First-principles data

At the HSEsol level, a sheet of GaHO2 (on the lattice of AuHO2) shows a conduction band minimum below the vacuum level of 3.62 eV.

At the DFT-PBE level, a nanosheet of ordered AlSe0.5S0.5 shows a conduction band minimum below the vacuum level of 3.98 eV.